We ran r2SCAN+rVV10 with HSE06 band edges on CaZnF4(101) (I41/a) on bismuth vanadate (11-1) (C2/c), lattice match 2 and found that its E_v(film) - E_v(substrate) is -2.64 eV and its E_c(film) - E_c(substrate) is 2.04 eV.
We ran r2SCAN+rVV10 with HSE06 band edges on tellurium dioxide (100) (P41212) on argon(100) (Fm-3m) and found that its E_v(film) - E_v(substrate) is 4.40 eV and its E_c(film) - E_c(substrate) is -1.88 eV.
When Ga2AsP(100) (P-4m2) [zincblende (110)] on strontium stannate (001) (Pnma) is calculated with r2SCAN+rVV10 with HSE06 band edges, the E_v(film) - E_v(substrate) is 3.49 eV and the E_c(film) - E_c(substrate) is 1.68 eV.
When AlInP2(100) (P-4m2) [zincblende (110)] on cadmium sulfide (11-20) (P63mc) is calculated with r2SCAN+rVV10 with HSE06 band edges, the E_v(film) - E_v(substrate) is 0.844 eV and the E_c(film) - E_c(substrate) is 0.839 eV.
We ran r2SCAN+rVV10 with HSE06 band edges on Al2Ge2O7(11-1) (C2/c) on copper gallium sulfide (103) (I-42d) and found that its E_v(film) - E_v(substrate) is -3.02 eV and its E_c(film) - E_c(substrate) is 0.457 eV.
We ran r2SCAN+rVV10 with HSE06 band edges on silver aluminum telluride (101) (I-42d) on gallium arsenide (110) (F-43m) and found that its E_v(film) - E_v(substrate) is -0.371 eV and its E_c(film) - E_c(substrate) is 0.286 eV.
When cobalt(II) fluoride (100) (P42/mnm) on aluminum tantalate (010) (Pbcn) is calculated with r2SCAN+rVV10 with HSE06 band edges, the E_v(film) - E_v(substrate) is 0.198 eV and the E_c(film) - E_c(substrate) is 0.183 eV.
When cesium lead fluoride (100) (Pm-3m) on silicon(100) (Fd-3m), lattice match 2 is calculated with r2SCAN+rVV10 with HSE06 band edges, the E_v(film) - E_v(substrate) is -1.02 eV and the E_c(film) - E_c(substrate) is 0.624 eV.
When barium orthostannate (001) (I4/mmm) on silicon(100) (Fd-3m) is calculated with r2SCAN+rVV10 with HSE06 band edges, the E_v(film) - E_v(substrate) is -3.01 eV and the E_c(film) - E_c(substrate) is 0.300 eV.
When copper indium telluride (110) (I-42d) on strontium peroxide (001) (I4/mmm) is calculated with r2SCAN+rVV10 with HSE06 band edges, the E_v(film) - E_v(substrate) is 1.95 eV and the E_c(film) - E_c(substrate) is -1.92 eV.
When I41/a BaWO4(001) on I-4 Cu2ZnSnS4(001), fit 2 is calculated with r2SCAN+rVV10 with HSE06 band edges, the E_v(film) - E_v(substrate) is -3.41 eV and the E_c(film) - E_c(substrate) is 1.48 eV.
When NaHoS2(10-14) (R-3m) on calcium cyanamide (01-12) (R-3m) is calculated with r2SCAN+rVV10 with HSE06 band edges (remark: 4f levels left out), the E_v(film) - E_v(substrate) is 0.549 eV and the E_c(film) - E_c(substrate) is -1.19 eV.
We ran r2SCAN+rVV10 with HSE06 band edges on calcium orthostannate (101) (Pbam) on germanium(110) (Fd-3m) and found that its E_v(film) - E_v(substrate) is -3.18 eV and its E_c(film) - E_c(substrate) is 0.628 eV.
When barium orthoplumbate (001) (I4/mmm) on strontium titanate (100) (Pm-3m) is calculated with r2SCAN+rVV10 with HSE06 band edges, the E_v(film) - E_v(substrate) is -0.487 eV and the E_c(film) - E_c(substrate) is -1.41 eV.
When zinc gallate (100) (Fd-3m) on copper aluminum ditelluride (001) (I-42d) is calculated with r2SCAN+rVV10 with HSE06 band edges, the E_v(film) - E_v(substrate) is -3.30 eV and the E_c(film) - E_c(substrate) is -0.995 eV.
We ran r2SCAN+rVV10 with HSE06 band edges on aluminum phosphide (110) (F-43m) on Bi2In4S9(100) (P21/m) and found that its E_v(film) - E_v(substrate) is 1.67 eV and its E_c(film) - E_c(substrate) is 1.63 eV.
When R-3m LaCuO2(01-12) on Cmcm TlI(111) is calculated with r2SCAN+rVV10 with HSE06 band edges, the E_v(film) - E_v(substrate) is -0.514 eV and the E_c(film) - E_c(substrate) is 1.05 eV.
We ran r2SCAN+rVV10 with HSE06 band edges on potassium bismuthide (10-11) (P63/mmc) on gallium oxide (100) (C2/m) and found that its E_v(film) - E_v(substrate) is 3.90 eV and its E_c(film) - E_c(substrate) is -0.0968 eV.
When gallium phosphide (111)B (F-43m) on carbon(111) (Fd-3m) is calculated with r2SCAN+rVV10 with HSE06 band edges, the E_v(film) - E_v(substrate) is 0.460 eV and the E_c(film) - E_c(substrate) is -2.63 eV.
When I-42d SiO2(110) on Cmcm NaAlF4(010) is calculated with r2SCAN+rVV10 with HSE06 band edges, the E_v(film) - E_v(substrate) is 0.553 eV and the E_c(film) - E_c(substrate) is -0.913 eV.
When Fm-3m Rb2TeCl6(110) on I-42d CuInSe2(110) is calculated with r2SCAN+rVV10 with HSE06 band edges, the E_v(film) - E_v(substrate) is -2.04 eV and the E_c(film) - E_c(substrate) is 0.292 eV.
When Pm-3m KMgF3(100) on Fd-3m Si(100) is calculated with r2SCAN+rVV10 with HSE06 band edges, the E_v(film) - E_v(substrate) is -4.87 eV and the E_c(film) - E_c(substrate) is 3.81 eV.
We ran r2SCAN+rVV10 with HSE06 band edges on potassium hexachloroplatinate (100) (Fm-3m) on Ag2SiS3(001) (P21/c) and found that its E_v(film) - E_v(substrate) is -1.86 eV and its E_c(film) - E_c(substrate) is -1.45 eV.
When R-3 ZnSnF6(01-12) on Pnma YScO3(110) is calculated with r2SCAN+rVV10 with HSE06 band edges, the E_v(film) - E_v(substrate) is -3.27 eV and the E_c(film) - E_c(substrate) is -3.25 eV.